First-principles data

rhombohedral Ta$_{2}$W$_{3}$Mo$_{2}$ (R$\bar{3}$m), (0001)-plane biaxial strain: -1% | HSE | electronic density of states near the Fermi level (within about 0.2 eV): 0.277 states/eV per atom | E(ε) − E(0): 4.144 meV atom⁻¹ | average in-plane stress (tensile positive): -4.226 GPa
tetragonal CaRuCuSi$_{2}$ (I$\bar{4}$m2), (001)-plane biaxial strain: -1% | HSE | electronic density of states near the Fermi level (within about 0.2 eV): 0.446 states/eV per atom
TiWAl6 (C2/m), +1% uniaxial strain along [100] | GGA-PBEsol | electronic density of states near the Fermi level (within about 0.2 eV): 0.237 states/eV per atom | E(ε) − E(0): 1.114 meV atom⁻¹ | tension-positive uniaxial stress: 2.389 GPa
tetragonal Pd$_{4}$Co$_{5}$ (I4/mmm), nonmagnetic calculation | rMGGAC | electronic density of states near the Fermi level (within about 0.2 eV): 2.076 states/eV per atom
Ti3Co2Ga3 (P-62m) | vdW-DF3-opt1 | electronic density of states near the Fermi level (within about 0.2 eV): 0.543 states/eV per atom
tetragonal Rh$_{2}$Co$_{3}$ (I4/mmm) | r²SCAN | electronic density of states near the Fermi level (within about 0.2 eV): 0.947 states/eV per atom | near-E$_{F}$ spin polarization: -57.69 % | highest spin moment of any atom: 2.122 μ_B
cubic CsGaCl$_{3}$ (Pm$\bar{3}$m), initialized in the P1 phase | GGA-PBEsol | electronic density of states near the Fermi level (within about 0.2 eV): 0.173 states/eV per atom | Hill-averaged shear modulus G$_{H}$: 16.87 GPa | aggregate Young's modulus Y (VRH): 43.79 GPa | elastic tensor component C$_{11}$: 59.02 GPa | elastic tensor component C$_{12}$: 24.71 GPa | elastic tensor component C$_{44}$: 16.68 GPa
cubic IrAl$_{2}$ (Fm$\bar{3}$m), uniaxial strain ε = +1% along [111] | SCAN | electronic density of states near the Fermi level (within about 0.2 eV): 0.394 states/eV per atom | avg. Fermi velocity v$_{F}$: 8.893 10⁵ m/s | E(ε) − E(0): 0.857 meV atom⁻¹ | tension-positive uniaxial stress: 1.646 GPa
tetragonal MnFe$_{4}$Co$_{4}$Ni (P4mm), uniaxial strain ε = +1.5% along [110] | r²SCAN | electronic density of states near the Fermi level (within about 0.2 eV): 0.853 states/eV per atom | near-E$_{F}$ spin polarization: -58.91 % | highest spin moment of any atom: 3.118 μ_B
Mn5Co (Amm2) | vdW-DF2 | electronic density of states near the Fermi level (within about 0.2 eV): 1.466 states/eV per atom
Sc3Ir2Cd3 (P-62m) | DFT-LDA | electronic density of states near the Fermi level (within about 0.2 eV): 0.679 states/eV per atom
cubic Mo$_{3}$Cu (Pm$\bar{3}$n) | HSE | electronic density of states near the Fermi level (within about 0.2 eV): 0.598 states/eV per atom
rhombohedral Ni$_{2}$AgAl$_{4}$ (R$\bar{3}$m) | HSE | electronic density of states near the Fermi level (within about 0.2 eV): 0.341 states/eV per atom
Al5PtNi2 (I4/mmm) | r²SCAN | electronic density of states near the Fermi level (within about 0.2 eV): 0.229 states/eV per atom
rhombohedral W$_{2}$CoAl$_{3}$ (R$\bar{3}$m), (0001)-plane biaxial strain: -1.5% | LDA (VWN) | electronic density of states near the Fermi level (within about 0.2 eV): 0.303 states/eV per atom
tetragonal La$_{2}$Au$_{3}$Al$_{4}$Ge (P$\bar{4}$m2) | HSE12+SOC | electronic density of states near the Fermi level (within about 0.2 eV): 0.290 states/eV per atom